DFT results

When Hf4C2AsSe in P-6m2 is calculated with PBEsol, the elastic constant C33 is 331.6 GPa, the elastic constant C44 is 157.7 GPa, the Poisson's ratio (Hill average) is 0.222, the longitudinal speed of sound in a polycrystal is 5.337 km/s, the transverse speed of sound in a polycrystal is 3.189 km/s and the elastic Debye temperature is 422.0 K.

When AgLiCdSiSeS3 in P1, triclinic is calculated with PBEsol, the formation energy is -0.68 eV per atom.

When the MnFe2Ni3 (010) surface in Amm2, orthorhombic (3.4 Å film) is calculated with LDA (remark: doubtful: it includes the strain energy of another functional's geometry), the surface energy is 3.07 J/m².

When Li replacing Si in BaSi2 in P6/mmm, hexagonal (1 in 24) is calculated with r2SCAN, the lattice constant a is 4.139 Å, the lattice constant c is 5.138 Å, the mean distance from the doped site to its 3 nearest neighbours is 2.480 Å and the change in volume per atom is 0.879 %.

We ran HSE06 on a neutral Al-on-Ag antisite in LiAgAl2S4 in I-42m (40-atom cell, from the pure elements) and found that its formation energy is 2.19 eV.

We ran r2SCAN on S substituting for P in Rh3P2 in C222 (1 in 12) and found that its density of states within about 0.4 eV of the Fermi level is 0.479 states/eV per atom.

When a neutral Pt-on-Y antisite defect (site 2 of 2) in Y3TaPt12 in P4/mmm, tetragonal (32-atom cell, from the pure elements) is calculated with optB88-vdW (remark: doubtful: it includes the strain energy of another functional's geometry), the formation energy is 4.51 eV.

We ran PBEsol on the ordered V2In0.5Al0.5C (11-20) surface in P-6m2, hexagonal (5.9 Å film) and found that its work function is 3.97 eV.

We ran PBEsol on the Al5Si (10-10) surface in P-62m, hexagonal (16.9 Å film) and found that its density of states within about 0.2 eV of the Fermi level is 0.429 states/eV per atom.

We ran DD-RSH-CAM on a neutral Hg-on-Mg antisite defect in MgHg2STe2 in Cm, monoclinic (36-atom cell) and found that its calculated widest gap near the Fermi level is 0.857 eV and its calculated gap between filled and empty levels is 0.857 eV.

When Al replacing Mg in MgTiTa in P4/nmm, tetragonal (12.5% Al) is calculated with vdW-DF3-opt1, the density of states within about 0.4 eV of the Fermi level is 0.985 states/eV per atom.

When the (010) surface of Li2PtO3 in C2/m (13.5 Å film) is calculated with OFR2, the work function is 5.13 eV.